Calculated properties

Compound & Space group & System & Method & Remark & Result \\
\hline
zinc blende mercuric selenide & F-43m & substitutional S on the Se site (SSe), 1 in every 27 substituted & DFT (r2SCAN) & - & ΔE$_{sub}$ 0.1 eV \\
TiNb$_2$Mo$_5$ & I4/mmm & - & DFT (r2SCAN) & doubtful & E$_{mix}$ (ref. Ti$_3$Mo$_5$ and Nb$_3$Mo$_5$, both Im-3m) -6.211 meV/atom \\
Sn$_4$Cd$_4$S$_4$Te$_3$Se & Fmm2 & - & DFT (PBEsol) & - & V/N 25 Å3/atom \\
LaZn3Si & Fmm2 & - & N12 & - & density of electronic states g(E) within roughly 0.4 eV on either side of the Fermi level 0.297 states/eV per atom \\
In2GaAl3Sb6 & Pmm2 & neutral Sb-on-Al antisite (site 1 of 2), 48-atom cell, from the pure elements & DFT (PBEsol) & - & formation energy 1.5 eV \\
ScGeTe$_3$ & P2$_1$/m & freestanding sheet, thickness of 2 layers & hybrid DFT (HSE06) & - & density of electronic states g(E) within roughly 0.2 eV on either side of the Fermi level 0.290 states/eV per atom \\
Ba2AgZn4Ge3 & P-4m2 & neutral Zn vacancy (site 1 of 3), 40-atom cell, from the pure elements & PET-OMAD-S (machine-learned potential) & - & formation energy 1.0 eV \\
In$_3$Ga$_3$AlSb$_7$ & P1 & neutral Al-on-In antisite (AlIn) (site 1 of 3), periodic cell with 28 atoms & HISS & - & calculated widest gap in the density of states around E$_F$ 1.155 eV; calculated gap between the highest occupied and lowest unoccupied levels 1.155 eV \\